Simulation summary

[PBEsol] PtPdTe4(010) (P21/c), 9.9 Å slab: mean nearest-neighbour distance = 2.682 Å, film thickness measured between the outermost atomic centers = 8.390 Å, shortest interatomic contact = 2.657 Å
[PBE] Ti3CN2(10-10) (P-3m1), 10.5 Å slab: mean nearest-neighbour distance = 2.020 Å, film thickness measured between the outermost atomic centers = 9.221 Å, shortest interatomic contact = 1.893 Å
[PBE] CdHgSeTe(11-20) (P3m1), 11.4 Å slab: mean nearest-neighbour distance = 2.706 Å, film thickness measured between the outermost atomic centers = 9.785 Å, shortest interatomic contact = 2.605 Å
[PBEsol] BiSb5Se9, two-dimensional crystal: mean nearest-neighbour distance = 2.814 Å, thickness d from the bottommost to the topmost atom = 6.865 Å, cell length a = 6.951 Å, mean nearest-neighbour (NN) distance of antimony for a coordination number of 6 = 2.875 Å, mean nearest-neighbour (NN) distance of bismuth for a coordination number of 6 = 2.940 Å
[PBEsol] rock-salt indium(III) nitride(001) (Fm-3m), 14.0 Å slab: mean nearest-neighbour distance = 2.312 Å, film thickness measured between the outermost atomic centers = 11.60 Å, shortest interatomic contact = 2.302 Å
[PBEsol] Y2ScGaN4(11-20) (R3m), 4.9 Å slab: mean nearest-neighbour distance = 2.035 Å, film thickness measured between the outermost atomic centers = 3.828 Å, shortest interatomic contact = 1.785 Å
[r2SCAN] β-molybdenum disilicide(0001) (P6222), 8.8 Å slab: mean nearest-neighbour distance = 2.493 Å, film thickness measured between the outermost atomic centers = 6.640 Å, shortest interatomic contact = 2.442 Å
[PBEsol] HfTiN(010) (Cmmm), 7.5 Å slab: mean nearest-neighbour distance = 2.106 Å, film thickness measured between the outermost atomic centers = 6.497 Å, shortest interatomic contact = 2.072 Å
[PBE] Ta2Nb3N5(100) (C2), 15.5 Å slab: mean nearest-neighbour distance = 2.174 Å, film thickness measured between the outermost atomic centers = 14.44 Å, shortest interatomic contact = 1.993 Å
[PBEsol] GaAlAsSb (P3m1), (11-20) surface, 8.4 Å film: mean nearest-neighbour distance = 2.495 Å, film thickness measured between the outermost atomic centers = 7.202 Å, shortest interatomic contact = 2.423 Å
[r2SCAN+D3(BJ)] aluminum monoselenide (AlSe) (C2/m), two-dimensional crystal, number of layers: 5: mean nearest-neighbour distance = 2.448 Å, thickness d from the bottommost to the topmost atom = 25.49 Å, average layer spacing d_avg = 5.583 Å
[PBE] FeSi-type cobalt monosilicide(001), 8.9 Å slab: mean nearest-neighbour distance = 2.310 Å, film thickness measured between the outermost atomic centers = 7.342 Å, shortest interatomic contact = 2.290 Å
[PBE] Cd3Zn2S2Se3 (Cm), (010) surface, 8.3 Å film: mean nearest-neighbour distance = 2.428 Å, film thickness measured between the outermost atomic centers = 6.826 Å, shortest interatomic contact = 2.281 Å
[PBE] galena (lead(II) sulfide) (Fm-3m), (001) slab, 18.0 Å slab: mean nearest-neighbour distance = 2.777 Å, film thickness measured between the outermost atomic centers = 14.98 Å, shortest interatomic contact = 2.750 Å
[PBE] In3Ga2As5 (I-4m2), (100) surface, 8.5 Å film: mean nearest-neighbour distance = 2.569 Å, film thickness measured between the outermost atomic centers = 7.163 Å, shortest interatomic contact = 2.461 Å
[LDA] tungsten mononitride (WN) (P63mc), (10-10) slab, 5.0 Å slab (remark: doubtful): mean nearest-neighbour distance = 1.882 Å, shortest interatomic contact = 1.882 Å